ScBiO4 [C2/c] was studied in HSE06, where its lowest Γ-point phonon frequency excluding acoustic modes (imaginary reported as negative) equals 93.02 cm-1.
Within SevenNet-l3i5 (machine-learned potential), YAg2Zn2 [I4/mmm] is found to have a lowest Γ-point phonon frequency excluding acoustic modes (imaginary reported as negative) of 80.14 cm-1.
Within PET-MAD-S 1.6 (machine-learned potential), InGa3As3N [Pm] (+3.6% uniaxial strain along [001], other dimensions held) is found to have a lowest Γ-point phonon frequency excluding acoustic modes (imaginary reported as negative) of 62.53 cm-1.
CaYSeS [R3m] (+3.6% shear strain between [0001] and [1-100]) was studied in HSE06, where its lowest Γ-point phonon frequency excluding acoustic modes (imaginary reported as negative) equals 148.4 cm-1.
Au4Cr [I4/m] was studied in r2SCAN (remark: not the ground state), where its lowest Γ-point phonon frequency excluding acoustic modes (imaginary reported as negative) equals 65.13 cm-1.
CsKTiF6 [P312] (on the lattice of CsKZrF6) was studied in PBEsol, where its lowest Γ-point phonon frequency excluding acoustic modes (imaginary reported as negative) equals 36.22 cm-1, its mean high-frequency relative permittivity equals 1.966, its directionally averaged long-wavelength refractive index equals 1.402 and its birefringence (n_e − n_o) equals -0.025.
Within r2SCAN, ordered HgSe0.75S0.25 [Amm2] (-4.5% uniaxial strain along [010], other dimensions held) is found to have a lowest Γ-point phonon frequency excluding acoustic modes (imaginary reported as negative) of -26.86 cm-1.
Within PBEsol, EuAgSeF [P4/nmm] is found to have a lowest Γ-point phonon frequency excluding acoustic modes (imaginary reported as negative) of 48.19 cm-1.
SrGaP [P3m1] was studied in PET-OMAD-S (machine-learned potential), where its lowest Γ-point phonon frequency excluding acoustic modes (imaginary reported as negative) equals 127.5 cm-1.
CdGa2SiAs4 [I-42m] was studied in r2SCAN, where its lowest Γ-point phonon frequency excluding acoustic modes (imaginary reported as negative) equals 63.93 cm-1.
SeS (selenium monosulfide) [P1] was studied in HSE06+D3, where its lowest Γ-point phonon frequency excluding acoustic modes (imaginary reported as negative) equals 51.24 cm-1.
Within PET-OMAD-S+D3(BJ) (machine-learned potential), AgAlCl4 (silver tetrachloroaluminate) [I-4] (remark: doubtful: it relaxed to a cell whose proportions differ from the given one's by over 8%) is found to have a lowest Γ-point phonon frequency excluding acoustic modes (imaginary reported as negative) of 41.76 cm-1.